monoclinic C12H32CaO19 (space group C2) | r2SCAN+rVV10 | ⟨q_Bader⟩(Ca) 1.67 e | ⟨q_Bader⟩(H) 0.41 e | ⟨q_Bader⟩(C) 0.71 e | ⟨q_Bader⟩(O) -1.23 e
manganite (manganese oxyhydroxide) | GW (G0W0 from r2SCAN) | theoretical minimum direct band gap 2.72 eV | theoretical energy gap including spin-orbit interaction 2.72 eV | VBM quasiparticle weight Z 0.69 | QP weight at the CBM 0.69
NaReO2F2 (space group Cmcm) | r2SCAN meta-GGA | volume 13.3 Å³/atom
tetragonal Mg4TiIn5 (space group P4/mmm) | r2SCAN meta-GGA | volume 21.9 Å³/atom
orthorhombic CrFeAs2 (space group Pnnm) | r2SCAN meta-GGA | worst-axis ρ0λ 28.9 ×10⁻¹⁶ Ω m² | degree of transport spin polarisation 43 %
triclinic AgInSn (space group P1) | r2SCAN meta-GGA | unscreened plasma energy of the conduction electrons 5.69 eV | lowest bare plasma energy over all polarisations 4.77 eV | ħω of the lowest plasmon 12.02 eV | plasmonic FOM (−Re ε/Im ε) at 633 nm 0.84 | absorptance averaged over the solar spectrum in the opaque limit 24 % | VLT (10 nm film) 15 %
orthorhombic Zr3NiC (space group Cmcm) | r2SCAN meta-GGA | Zr–C nearest-neighbor distance 2.30 Å | Zr–Ni nearest-neighbor distance 2.65 Å
monoclinic Zn7Al5 (space group C2/m) | r2SCAN meta-GGA | DOS at the Fermi level 0.31 per eV per atom